First-principles data

With r²SCAN+rVV10, we obtain for InAl2AsP2 [Cmc2_1, no. 36] a volumetric mass density of 3.73 g/cc, a decomposition energy (negative if stable) of 29 meV/atom and a cohesive energy Ec of 3.96 eV per atom.

Calculations on the (170) surface of WAlB (tungsten aluminum boride) [Cmcm, no. 63] with r²SCAN yield an electron work function of 4.4 eV.

Calculations on TlIn15Sn16O56 [R-3m] with HSE06 yield a calculated bandgap of 1.9 eV.

With r²SCAN, we obtain for Cu6HfWTe4Se4 [F-43m] a V/N of 25 Å³ per atom.

With r²SCAN, we obtain for CaLa2Ga [P4/mmm, no. 123] a V/N of 30 Å³ per atom.

With r²SCAN, we obtain for W7N8 [Cmmm, no. 65] a B0 of 339 GPa.

Calculations on La3BiN [P6_3/mmc, no. 194] with r²SCAN+rVV10 yield a ΔHf of -1.2 eV per atom.

With r²SCAN, we obtain for NdBO3 (neodymium orthoborate) [Pnma, no. 62] a ΔHf of -3.3 eV per atom.

Calculations on Ba3Sr(O2)4 [C2/m] with r²SCAN+rVV10 yield a net magnetic moment μ of 0.0 μB per atom.

With HSE06, we obtain for Mg2Zn3TeS4 [P2_1, no. 4] a calculated bandgap of 3.5 eV.

With r²SCAN, we obtain for Fe4SiBi2 [I4/mcm] a net magnetic moment μ of 1.4 μB per atom.

Calculations on germanium disulfide-II with r²SCAN+rVV10 yield a net magnetic moment μ of 0.0 μB per atom.